Task: estimate the PBEsol on r2SCAN geometries result for Ge on Ir's site in amorphous Ir45Ta55 (mean over sites) (remark: the same calculation in r2SCAN missed its lab check; a learned potential made the glass; only 2 sites gave a value; sites were chosen for an easy hop of the host's atom).
Answer: activation energy of the vacancy hop relative to Ir's own (barrier difference less binding) -0.59 eV